## Cs2KAu3C6 [C2/m, #12]
HSE results
mixing energy relative to CsAuC2 and KAuC2 in the P4/mmm structure: 9.361 meV atom⁻¹